First-principles data

Compound & Space group & Method & Result \\
\hline
MgNi6In5 & Immm & DFT-r2SCAN & bare conduction-electron plasma energy E$_{p}$ 6.06 eV; minimum Drude plasma frequency over polarization directions 5.72 eV; opaque-surface solar absorptance α$_{sol}$ 41 %; visible light transmittance of a 10 nm film 39 %; mean imaginary dielectric constant ε₂ due to interband transitions at wavelengths of 800 to 2500 nm 7.6 \\
trigonal BiPt$_{2}$O$_{6}$ & #162 & DFT-r2SCAN & bare conduction-electron plasma energy E$_{p}$ 2.31 eV; minimum Drude plasma frequency over polarization directions 1.89 eV; energy of the lowest-lying plasmon 1.46 eV; width of the transparency window above the plasmon 0.65 eV; opaque-surface solar absorptance α$_{sol}$ 72 %; visible light transmittance of a 10 nm film 69 % \\
Mg5Rh2 & P63/mmc & DFT-r2SCAN & bare conduction-electron plasma energy E$_{p}$ 3.94 eV; minimum Drude plasma frequency over polarization directions 3.12 eV; energy of the lowest-lying plasmon 12.42 eV; localised surface plasmon Q factor (−ε$_{1}$/ε$_{2}$) for 633 nm light 0.46; opaque-surface solar absorptance α$_{sol}$ 34 %; visible light transmittance of a 10 nm film 29 % \\
YbMgGa4 & P-6m2 & DFT-r2SCAN & bare conduction-electron plasma energy E$_{p}$ 3.11 eV; minimum Drude plasma frequency over polarization directions 2.15 eV; energy of the lowest-lying plasmon 13.88 eV; opaque-surface solar absorptance α$_{sol}$ 40 %; visible light transmittance of a 10 nm film 10 %; hyperbolic bandwidth 0.00 eV \\